First-principles data

We ran r2SCAN+rVV10 on an orthorhombic (Pca2_1) HfO2(111) ferroelectric capacitor with Ru(0001) electrodes at zero bias (6 cation planes thick, hcp Ru strained to fit the film, abrupt single-domain model, polarization counted from cubic fluorite, with 1/2 O added for each outermost cation at its top interface, polarized away from the top interface) (remark: not checked against measurements; includes any change in the interface's reconstruction) and found that its O insertion energy at the stoichiometric interface (μ_O from O2 at 0 K, no correction applied) is -2.63 eV per O added.